Computed values

1. a 4-atom Co cluster on bare rutile TiO2(110), lowest heaped or upright form: r²SCAN+rVV10 (remark: depends on the slab's thickness) minimum Co–Co distance within the cluster 2.26 Å, d<sub>min</sub> to surface O 1.95 Å, cluster net charge from Bader analysis 1.44 e, net spin magnetization of the cluster by Hirshfeld partitioning 7.5 μB, energy to detach the cluster from the support with its shape held frozen (positive if bound) 5.83 eV
2. Co_4 on α-cristobalite SiO<sub>2</sub>(101) with 4.9 Cl/nm², most favorable lying-down configuration: r²SCAN+rVV10 (remark: a lower flat form between the capping groups may have been missed; the flat form may be barely stable, or a saddle) minimum Co–Co distance within the cluster 2.17 Å, d<sub>min</sub> to surface Cl 3.32 Å, cluster net charge from Bader analysis 0.08 e, net spin magnetization of the cluster by Hirshfeld partitioning 10.0 μB, energy to detach the cluster from the support with its shape held frozen (positive if bound) 0.31 eV